First-principles data

According to r2SCAN meta-GGA, BaPb₃S₄ [I4/mmm, #139] has a r2SCAN electronic dielectric constant of 10.67. According to r2SCAN+U, NiMnI₄ [Imma, #74] has a formation enthalpy of -0.56 eV per atom.